First-principles data

- monoclinic zirconia, Ca_Zr-Ta_Zr pair, charge 0, spin 1/2, about C1 symmetry, nucleus: Ca with 7 O at 2.25 to 2.41 Å, part of the defect, 2.28 Å from the atom with the most spin: HSE06 (remark: this charge is never the stable one; the isotropic part lacks core polarization) Ca-43 hyperfine principal value with the smallest modulus 2.38 MHz, ⁴³Ca hyperfine tensor eigenvalue of intermediate absolute value 2.93 MHz, ⁴³Ca hyperfine tensor eigenvalue of largest absolute value 3.01 MHz